Calculated properties

ordered ZnSe0.25S0.75 [P-43m]
functional: r²SCAN
net magnetization: 0.00 Bohr magnetons per atom

β-Ga2O3
functional: r²SCAN
net magnetization: 0.00 Bohr magnetons per atom

CaSc2O4 [Pnma]
functional: r²SCAN
net magnetization: 0.00 Bohr magnetons per atom

Y4Rh9Si5 [R-3m]
functional: r²SCAN
net magnetization: 0.00 Bohr magnetons per atom

HfNi2Al5 [I4/mmm]
functional: r²SCAN
net magnetization: 0.00 Bohr magnetons per atom

CaLa2Bi2 [Pnma]
functional: r²SCAN
net magnetization: 0.37 Bohr magnetons per atom

pyrochlore Y2Ti2O7
functional: r²SCAN
net magnetization: 0.00 Bohr magnetons per atom

EuTi2Sb2O [P4/mmm]
functional: r²SCAN
net magnetization: 1.01 Bohr magnetons per atom

chalcopyrite Ga0.5Al0.5As
functional: r²SCAN+rVV10
net magnetization: 0.00 Bohr magnetons per atom

LuNiBC [P4/nmm]
functional: r²SCAN+rVV10
net magnetization: 0.00 Bohr magnetons per atom

La6CoPb2 [Fm-3m]
functional: r²SCAN
net magnetization: 0.00 Bohr magnetons per atom

BaY2F8 [C2/m]
functional: r²SCAN
net magnetization: 0.00 Bohr magnetons per atom